Simulation summary

| Crystal | Space group | System | Functional | Result |
|---|---|---|---|---|
| WC-type MoN | - | (11-20) slab, 5.7 Å film | PBEsol | DOS within ~0.2 eV of EF 0.469 states/eV per atom |
| Ta2TiC3 | Immm | neutral H interstitial, 30-atom cell | r2SCAN | DOS within ~0.4 eV of EF 0.275 states/eV per atom |